DFT results

Compound, Space group, Case, Theory, Remark, Ionization energy [eV]
BaAg₂MgV₂O₈ (101̄0) surface, P3̄, "terminated by AgO (out of AgVO₂), with VO (out of AgVO₂) and O beneath, from the bulk band edges", HSE06, -, 7.3
Ba2LaAlTe5, Cmc21, "(010) surface, ending in LaTe over Te, from the bulk band edges", r2SCAN+rVV10, -, 5.1
L21 Ru₂CrGe (111) surface, -, "terminated by half a plane of Ru, with Cr beneath, from the bulk band edges", r2SCAN, -, 3.8
LaAlH₆ (011̄2) surface, R3̄m, "H-terminated, with 2 H beneath, from the bulk band edges", HSE06, -, 6.1
La₁₁Y₅O₂₄ (011) surface, C2, "terminated by 3 O, with 3 O and 6 O beneath, from the bulk band edges", HSE06, -, 6.0
cubic RbNiF3, Pm-3m, "(100) surface, ending in RbF over NiF2, from the bulk band edges", r2SCAN+U, -, 5.7
La₂MgRuO₆ (101̄4) surface, R3̄, "terminated by 2 O, with La₂MgRuO₂ beneath, from the bulk band edges", r2SCAN, -, 4.4
B, Pnnm, "(011) surface, ending in B over B, B and B, from the bulk band edges", HSE06, -, 5.4
C₁₄H₁₈O₁₂S₂Zn (101̄) surface, P1̄, "terminated by O (out of CH₂O₂S), with H₂O (out of H₄O), 2 H (out of H₄O), CH₂OS (out of CH₂O₂S) and C beneath, from the bulk band edges", r2SCAN+rVV10, -, 6.7
Ag₂BeSiS₄ (112) surface, I4̄, "terminated by half a plane of S, with 2 S and Ag₂BeSi beneath, from the bulk band edges", HSE06, -, 7.1
Ba₂NbF₈ (130) surface, Cm, "F-terminated, with F beneath, from the bulk band edges", HSE06, -, 5.5
Cd₄ZnTe₅ (112̄0) surface, R3m, "Cd₄ZnTe₅-terminated, with Cd₄ZnTe₅ beneath, from the bulk band edges", r2SCAN+rVV10, -, 5.5
C₂₂H₁₈CuLu₂N₂O₁₈ (011̄) surface, P1̄, "terminated by H (out of CH), with 3 H (out of CH₄), C, CH (out of CH₄), C (out of CH) and H beneath, from the bulk band edges", HSE06, -, 6.4
BaSi₂O₂N₂ (100) surface, Pbcn, "terminated by half a plane of Ba, with O beneath, from the bulk band edges", HSE06, -, 3.2
K₂AuSb (100) surface, Cmcm, "K-terminated, with AuSb beneath, from the bulk band edges", r2SCAN+rVV10, -, 2.0
SrBi₂Ta₂O₉ (010) surface, Aea2, "terminated by 2 O, with Ta beneath, from the bulk band edges", r2SCAN, -, 7.0
MoSeS (0001) surface, P6̄m2, "S-terminated, with Mo beneath, from the bulk band edges", HSE06, -, 5.6
thortveitite-type Mn₂P₂O₇ (111̄) surface, C2/m, "terminated by half a plane of O, with O and Mn beneath, from the bulk band edges", r2SCAN+U, -, 6.7
titanite-type CaGe2O5, C2/c, "(110) surface, ending in O over CaGeO, from the bulk band edges", r2SCAN, -, 7.8
Ni₂Mn₃O₈ (110) surface, C2/m, "O-terminated, with O and Ni beneath, from the bulk band edges", HSE06, -, 7.5
ternary skutterudite Rh2Ge3Se3, R-3, "(10-11) surface, ending in half a plane of Ge2Se2 over GeSe2, Ge, 4 Rh, Ge, GeSe2, Ge2Se2 and GeSe2, from the bulk band edges", HSE06, -, 5.1
Ag₂InGaTe₂Se₂ (111̄) surface, C2, "Ag-terminated, with Se beneath, from the bulk band edges", HSE06, -, 5.6
MnPt₃Se₈ (0001) surface, R3̄m, "terminated by 4 Se, with MnPt₃ beneath, from the bulk band edges", r2SCAN+rVV10, -, 5.3
Cu₂InO₄ (211) surface, I4₁/a, "Cu-terminated, with O beneath, from the bulk band edges", HSE06, -, 6.6
Cu₂Al₂Se₃S (201̄) surface, C2, "Se-terminated, with Al beneath, from the bulk band edges", HSE06, -, 6.0
BaSrMgAsP (100) surface, Cmc2₁, "BaSrMgAsP-terminated, with BaSrMgAsP beneath, from the bulk band edges", HSE06, -, 4.0
Ge4As2Te7, R-3m, "(0001) surface, ending in Te over As, from the bulk band edges", HSE06, -, 4.4
Zn₃Sb₄O₆F₆ (310) surface, I4̄3m, "terminated by O (out of O₂F₂), with Sb, Sb, OF₂ (out of O₂F₂), ZnO₂, O₂F (out of O₂F₂) and Sb beneath, from the bulk band edges", HSE06, -, 7.8
C₆H₄AgN₅ (021) surface, P1̄, "H-terminated, with AgCNH₂ beneath, from the bulk band edges", HSE06, -, 6.5
CuWO₄ (001) surface, P1̄, "terminated by half a plane of O, with WO₂ beneath, from the bulk band edges", HSE06, -, 9.0
SnGeF₆ (111) surface, Fm3̄m, "terminated by half a plane of Sn, with 3 F beneath, from the bulk band edges", r2SCAN, -, 7.2
CsNdTe₂ (0001) surface, R3̄m, "terminated by half a plane of Cs, with Te beneath, from the bulk band edges", HSE06, 4f levels left out, 2.1